Simulation summary

The (110) facet of tetragonal RuPtNi2 (space group P4/mmm, No. 123) (9.3 Å thick layer) was studied in r2SCAN, where its surface energy equals 2.56 J/m².